First-principles data

Task: estimate the LDA result for polar orthorhombic Hf0.25Zr0.75O2 (space group 29) with cation-site Sr at 3.12% and compensating O vacancies on 1.56% of the O sublattice (zero external stress, one Zr24Hf7SrO63 SQS supercell, one domain, index 1 for the long axis and 3 for the polar axis, pointing along P relative to fluorite) (remark: not checked against measurements).
Answer: elastic constant C11 388 GPa, elastic constant C22 373 GPa, elastic constant C33 364 GPa, elastic constant C23 126 GPa, elastic constant C13 128 GPa and elastic constant C12 159 GPa

Q: What does ωB97M-V/SMD//B3LYP-D4 give for the first intermediate in the aqueous cleavage of the Si-N bond of Si(NH2)3-N(SiH3)2 (a cluster model of silicon nitride) by NH2OH (by its O) (3 further explicit waters, etchant at 1 mol/L, associative path; at this point: adduct)?
A: The Si(central)–N(leaving) Wiberg index is 0.64, the IAO partial charge of the central Si is 1.70 e, the intrinsic atomic orbital (IAO) charge of the departing nitrogen is -1.33 e and the Si-O WBO (newly formed bond) is 0.53.

Task: estimate the r2SCAN-D4//ωB97X-D3(BJ) result for the gas-phase ion-pair formation e⁻ + Ge(SiH3)3 → Ge(SiH3)2⁻ + SiH3⁺ + e⁻ (remark: not checked against measurements).
Answer: thermodynamic threshold energy at 0 K 8.59 eV

Q: What does r²SCAN give for an O atom (bonded to 3 In and 1 Ga; 3.07 Å from the defect) at an O vacancy holding one H (charge +1; as H on metal; the missing O was bonded to 2 In and 1 Zn; nearest metals Zn at 2.1 Å, In at 2.1 Å, In at 2.1 Å, Ga at 3.0 Å and Zn at 3.5 Å) in amorphous phase of InGaZnO4 (3 K/ps quench) (remark: not checked against measurements; a learned potential made the glass; without the cell's charged background, about 0.2 eV higher per unit of positive charge; with the core hole its sign may differ)?
A: The initial-state O 1s core-level shift (CLS) from the mean O binding energy in the defect-free film is 0.35 eV and the initial-state O 1s core-level shift (CLS) from the same atom's binding energy in the pristine structure is 0.11 eV.

Q: What does GGA-PBEsol give for a substitutional Ge impurity at the Si site in MoSi2 [I4/mmm, No. 139] (remark: not checked against measurements)?
A: The formation energy relative to the most stable Ge site in the extreme Mo-rich limit, where a native defect has zero formation energy is 0.00 eV, the formation energy relative to the most stable Ge site in the extreme Si-rich limit, where a native defect has zero formation energy is 0.00 eV and the formation energy above that of the most favorable Ge site, for chemical potentials at the middle of their allowed range is 0.00 eV.

Task: estimate the r2SCAN+rVV10//rev-vdW-DF2 result for cyclo[CH2CH2CH2CHCH] on Si-terminated PtSi(011) (axes b < a < c) (remark: the same calculation in rev-vdW-DF2 missed its lab check).
Answer: E_ads (negative if bound) -2.18 eV and formation energy w.r.t. CH4(g) + H2(g) 3.25 eV

Q: What does rev-vdW-DF2 on r2SCAN+rVV10 geometries give for one Ar atom in organosilicate glass (SiCOH) with one methyl group to each Si (modelled as Si22C22O33H66) (at one cell's bottleneck, centred 1.66 Å from the nearest atom of the undisturbed glass, closest contact Ar to H 2.53 Å) (remark: not checked against measurements; the glass is a bond-switching model; the gas only turns or shifts at the saddle; one of the path's saddles is unconfirmed, so the barrier may be too low)?
A: The overall permeation barrier along the optimal minimum-energy path (MEP) through the glass, referenced to the isolated gas species is 0.31 eV and the diffusion energy barrier ΔE_diff (top of the easiest pathway through the glass, with the lowest-energy site as zero) is 0.46 eV.

Q: What does RPBE//rev-vdW-DF2 give for the reaction ZrCl4* + H* → ZrCl3* + HCl* on Si-terminated ZrSi2(021) (axes c < a < b) (remark: the saddle is mainly another motion than the bond's breaking)?
A: The ΔE‡ from the separately adsorbed reactants is 1.26 eV.